{"formula": "SnHfO₄", "sg": "P2₁2₁2", "xc": "Boltzmann equation in r2SCAN", "off-diagonal share of the lattice thermal conductivity at room temperature from r2SCAN Boltzmann transport [%]": 2.00, "highest-to-lowest directional ratio of lattice thermal conductivity κl at room temperature obtained by solving the BTE with r2SCAN force constants": 1.68, "κ_lat along the lowest-conductivity axis (T = 300 K, r²SCAN) [W/m·K]": 9.10, "average relative linewidth ⟨Γ/ω⟩ at room temperature from the r2SCAN phonon Boltzmann equation [%]": 1.11, "r2SCAN BTE lattice thermal conductivity at room temperature, averaged over x, y and z [W/m·K]": 13.01}
{"formula": "Pd₂CuO₃", "sg": "Cccm", "case": "temperature: 300, mass of: Pd, mass: 195.1", "xc": "Boltzmann equation in r2SCAN+rVV10, with Pd's mass set to 195.1", "remark": "without scattering by spins", "r2SCAN lattice thermal conductivity κ_lat in the b direction at room temperature from the Boltzmann transport equation with one element's mass altered [W/m·K]": 50.60, "κph ∥ c (300 K, phonon BTE, DFT-r2SCAN, modified mass for one element) [W/m·K]": 49.13}
{"formula": "V₂CP MAX phase", "sg": "P6₃/mmc", "case": "spin-orbit: if heavy", "xc": "isotropic Eliashberg theory in r2SCAN", "r2SCAN-based isotropic Migdal–Eliashberg critical temperature corrected for spin-orbit interaction where applicable [K]": 0.2}
{"formula": "Cu3Se4", "sg": "R-3m", "case": "(10-14) surface", "xc": "r2SCAN+rVV10", "surface energy γ [J/m²]": 0.4}